Crystal; Symmetry; Functional; E_f [eV/atom]; expt.
K2AgP; Cmcm, #63; r2SCAN+rVV10; -0.44; -
Mo2Al; I4/mmm, #139; r2SCAN; -0.17; -
Lu2Hf2TaAg3; P4/nmm, #129; r2SCAN; -0.13; -
LiBiSe2; Fdd2, #43; r2SCAN+D4; -0.80; -
NaIBr2; R-3m, #166; r2SCAN+rVV10; -0.89; -
Ag2HgGeF8; P2/m, #10; r2SCAN+D4; -1.93; -
KPdH2; P4/mmm, #123; r2SCAN+rVV10; -0.27; -
Sb(SO4)F; P-1, #2; r2SCAN+rVV10; -1.63; -
Tl2TiO3; Pnma, #62; r2SCAN+rVV10; -2.09; -
Li3PtSi; R3m, #160; r2SCAN; -0.63; -
AuBiSbAs5P8; Pnma, #62; LDA; 0.04; -
CuRh2Se4; Fd-3m; r2SCAN; -0.48; -
Na2MgSiO4; Pc, #7; r2SCAN; -2.67; -
Y2SeI2; P-3m1, #164; r2SCAN+rVV10; -1.75; -
Ga2S3; Imm2; r2SCAN; -0.81; Ga2S3 (Cc): formation enthalpy -122.8 kcal/mol, or -1.065 eV/atom (298 K)
Na3PO4; Cmcm, #63; r2SCAN+rVV10; -2.37; Na3PO4 (P-421c): formation enthalpy -1917.4 kJ/mol (298 K)
Lu2O2S; P-3m1, #164; HSE06; -3.30; -
Na5Sr4Ta7O24; R3, #146; r2SCAN; -3.04; -
Ba2H3Cl; P-3m1; r2SCAN; -1.25; -
Ge2SbP3; Pnma, #62; r2SCANh; -0.02; -
Na2PtH2; Immm, #71; r2SCAN; -0.38; -
ThPd2Si2; I4/mmm; PBEsol; -1.00; -
ThRuGa2; Cmcm, #63; PBE; -0.56; -
HgTaS2; P6_3/mmc, #194; r2SCAN; -0.89; -
BaPtCl6; R-3, #148; r2SCAN; -1.47; BaPtCl6 (phase not stated): formation enthalpy -284.9 kcal/mol (298 K)
CaCl2; Pca21; r2SCAN; -2.73; CaCl2 (Pnnm): formation enthalpy -798 kJ/mol, or -2.76 eV/atom (298 K)
β-V2O5; -; r2SCAN+rVV10; -2.42; V2O5 (Pmmn): formation enthalpy -373 kcal/mol, or -2.31 eV/atom (298 K)
CaMg(TeO3)2; P2_1/c, #14; r2SCAN; -1.97; -
Na5SbS4I2; Amm2; r2SCAN+rVV10; -1.07; -
Ag3TeCl; R3, #146; r2SCAN+rVV10; -0.29; -
KTlO2; R-3m, #166; r2SCAN; -1.18; -
HfRh2Be; Fm-3m, #225; r2SCAN; -0.84; -